spinel MnCr2S4 (space group Fd-3m) / HSE06+D3 (remark: D3 may have made this false) / net moment: 1.57 μB per atom [lab value: saturation moment per atom = 0.171 μB (spinel, 1.5 K, extrapolated to zero field, magnetization)]
hcp lutecium / RPBE / net moment: 0.00 μB per atom
CoP (space group Pnma) / revPBE / net moment: 0.00 μB per atom
MnP-type IrSi (space group Pnma) / vdW-DF-cx / net moment: 0.00 μB per atom
orthorhombic vanadium oxymonochloride (space group Pmmn) / MS2 (remark: in its own antiferromagnetic order) / net moment: 0.00 μB per atom
orthorhombic LaFeO3 (space group Pnma) / r2SCAN+U (remark: in its own antiferromagnetic order) / net moment: 0.00 μB per atom [lab value: saturation moment per atom = 0.0088 μB (orthorhombic perovskite, single crystal, in a saturating field, weak ferromagnetic moment of canted antiferromagnet, bulk)]
filled skutterudite Ru4LaP12 / HSEsol / net moment: 0.00 μB per atom
infinite-layer NiLaO2 / r2SCAN+D4 (remark: in its own antiferromagnetic order) / net moment: 0.00 μB per atom